First-principles data

| formula | case | functional | remark | result |
|---|---|---|---|---|
| an O vacancy near the interface of amorphous Al2O3 on amorphous InGaZnO4 | 4.2 Å into the amorphous Al2O3 from interface 2, at a site bonded to 3 Al | HISS | one site in one model; not converged with the cell's size; a lower structure may be missing; the same calculation in HSE06 missed its lab check | effective correlation energy U (charge +1) -1.49 eV |
| an O vacancy near the interface of SiO2 on the polar faces of GaN | 0.7 Å into the amorphous SiO2 from interface 1, the Ga face, (0001), of GaN against SiO2, at a site bonded to 2 Ga + 1 Si | r²SCAN | one site in one model; includes a wider rearrangement of the stack; the same calculation in HSE06 missed its lab check | effective correlation energy U (charge -1) 0.65 eV |
| holes self-trapped as a peroxide in the +2 charge state in amorphous indium zinc oxide (In:Zn atomic ratio 5:1) | on atoms within a few Å of an O site at the top of the valence band, originally bonded to Zn at 1.97 Å, Zn at 1.98 Å, In at 2.18 Å, Zn at 2.19 Å, In at 2.61 Å | r²SCAN | a learned potential made the glass; not checked against measurements, and a related check on crystals missed; a single hole may be bound too weakly; one site in one model; the holes would rather be in the valence band | effective correlation energy U 0.13 eV |
| an interstitial O2 molecule in amorphous InGaZnO4 (cooled at 3 K/ps) | at a site beside a void where it rests at charge 0 as a triplet O2 molecule, with O bonded to no metal, and O bonded to no metal | HISS | a learned potential made the glass; not checked against measurements, and a related check on crystals missed; one site in one model | effective correlation energy U 0.18 eV |